one-shot HSE06 on r²SCAN+rVV10 orbitals and geometries gives an unsupported 5-cation-layer Hf0.5Zr0.5O2 (100) slab cleaved from the centrosymmetric orthorhombic Pbcn phase (hkl relative to a 4.9 Å × 5.7 Å × 5.2 Å cell, alternating Hf and Zr cation planes, unpassivated) (remark: not checked against measurements; the k-mesh can miss a band edge) an EA (bulk band edge, mean of both faces) of 2.29 eV. r²SCAN+rVV10 gives a vacuum-separated HfO2 (100) slab containing 6 cation planes and constructed from the antipolar orthorhombic structure (space group Pbca) ((a, b, c) = (10.0, 5.2, 5.0) Å for indexing, bare slab in a (1 × 2) simulation cell) (remark: not checked against measurements; the k-mesh can miss a band edge) an EA (bulk band edge, mean of both faces) of 3.04 eV. r²SCAN+rVV10 gives an isolated slab with 8 metal-atom layers built from bulk P21/c ZrO2 in the (110) orientation (with 4 adsorbed H2O per face in a 39 Å² surface unit cell) (remark: not checked against measurements; some molecules are loosely bound and turn easily; sensitive to the arrangement of H; the k-mesh can miss a band edge) an EA (bulk band edge, mean of both faces) of 2.65 eV.